First-principles data

tetragonal Mo<sub>5</sub>Si<sub>3</sub> was studied in DFT (r2SCAN), where its electronic density of states near the Fermi level (within about 0.4 eV) equals 0.610 states/eV per atom. Within DFT (r2SCAN), the barium hafnium tantalum oxide Ba<sub>2</sub>HfTaO<sub>6</sub> [#123] (-2% biaxial strain parallel to (110)) is found to have a volume of 13.7 Å3/atom. VIr2Zn [P4/mmm] was studied in MACE-MPA-0 (machine-learned potential), where its volume equals 14.0 Å3/atom. Within r2SCAN+rVV10, intermetallic MnFe<sub>3</sub>Ni<sub>12</sub> [#123] is found to have a net magnetic moment μ of 1.35 μ_B/atom. Within DFT (PBEsol), TiNb2WCo2 [I4mm] (+1.5% biaxial strain in the (001) plane) is found to have an electronic density of states near the Fermi level (within about 0.4 eV) of 1.114 states/eV per atom, an E(ε) − E(0) of 7.885 meV atom⁻¹ and a mean in-plane stress σ<sub>∥</sub> (positive = tensile) of 5.628 GPa. Sn<sub>3</sub>Hf<sub>2</sub>S<sub>6</sub>Se<sub>4</sub> [#156] (under 1 GPa pressure) was studied in SCAN+rVV10, where its volume equals 23.2 Å3/atom. the hafnium zirconium titanium germanide HfZrTi<sub>6</sub>Ge<sub>4</sub> [#38] was studied in hybrid DFT (HSE06), where its calculated VBM–CBM gap equals 0.00 eV. the calcium nickel silicide CaNiSi<sub>2</sub> [#194] (uniaxial [0001] strain of +1%) was studied in DFT (PBEsol), where its volume equals 17.0 Å3/atom. Within hybrid DFT (HSE06), kesterite CZSiS [I-4, tetragonal] (with the lattice vectors of Cu2ZnGeS4) is found to have an average nearest-neighbour interatomic distance of 2.234 Å and a mean bond length between the Si site and its 4 nearest neighbours of 2.157 Å. Within DFT (PBEsol), PbN3Cl [P21/m, monoclinic] (remark: doubtful) is found to have a hole effective mass m<sub>h</sub>* harmonically averaged over directions of 0.786 m_0. the titanium niobium boride TiNb<sub>5</sub>B<sub>3</sub> [#146] (lattice parameters set to TiNb<sub>5</sub>C<sub>3</sub> values) was studied in DFT (r2SCAN), where its electronic density of states near the Fermi level (within about 0.2 eV) equals 0.546 states/eV per atom. Within PET-MAD-S 1.6 (machine-learned potential), intermetallic Ba<sub>2</sub>GaSn<sub>2</sub> [#36] is found to have a ΔH<sub>f</sub> of -0.60 eV atom⁻¹.